crystal & symmetry & case & method & remark & result \\
\hline
SbNbC2 & - & sheet & PBE+SOC & - & hole effective mass (harmonic mean over directions) 0.676 m0 \\
orthorhombic HfZr$_{2}$TiN$_{4}$ & Pmm2, no. 25 & ordering with Pmm2 symmetry, 46% of pairs unlike & DFT-PBE & - & a 3.130 Å; unit-cell parameter b 5.399 Å; c 5.412 Å; mass density 8.440 g cm⁻³; mean NN distance 2.230 Å \\
Pb4Zn2Se4TeS & Amm2 & - & MACE-MPA-0 (machine-learned potential) & - & frequency of the lowest Γ-point optical mode (negative values denote imaginary frequencies) -119.1 1/cm \\
W2Mo2Se3Te5 & Pm & +1% uniaxial strain along [010] & rev-vdW-DF2 & - & theoretical band gap 0.00 eV \\
AgCoO2 & R-3m & -0.75% uniaxial strain along [0001] & DFT-r2SCAN & - & frequency of the lowest Γ-point optical mode (negative values denote imaginary frequencies) 87.86 1/cm \\
monoclinic Pt$_{2}$Ni$_{2}$GeSi$_{3}$ & Pm, no. 6 & biaxial ε$_{∥}$ = -1.6%, (001) plane & DFT-PBEsol & - & a 5.298 Å; unit-cell parameter b 3.419 Å; c 5.950 Å; mass density 10.24 g cm⁻³; mean NN distance 2.322 Å; minimum first-shell coordination distance d$_{min}$ of Ge 2.352 Å \\
SnS$_{2}$ & - & sheet, isotropic in-plane strain of +0.75% & PBE+D3(BJ) & without LO-TO splitting & ω$_{max}$(Γ) 354 1/cm \\
rhombohedral Ag$_{6}$AsPS$_{6}$ & R3, no. 146 & +2.4% [0001] uniaxial strain & PET-OMAD-S (machine-learned potential) & - & volume per atom 20.3 A^3/atom \\
orthorhombic W$_{2}$O$_{3}$S$_{3}$ & Cmmm, no. 65 & - & DFT-PBE & doubtful: the average over energy may be far from the value at the Fermi level itself, and can even change the other way & electronic density of states near the Fermi level (within about 0.2 eV) 0.288 states/eV per atom \\
orthorhombic TiWN$_{2}$ & Pmm2, no. 25 & - & DFT-HSE06 & - & theoretical band gap 0.00 eV \\
BaCaHf2O6 & P4/mmm & - & PBE+U & - & theoretical lowest direct bandgap 3.896 eV \\
rhombohedral Fe$_{4}$PbSi$_{3}$ & R3, no. 146 & - & MACE-MPA-0 (machine-learned potential) & - & frequency of the lowest Γ-point optical mode (negative values denote imaginary frequencies) 105.6 1/cm \\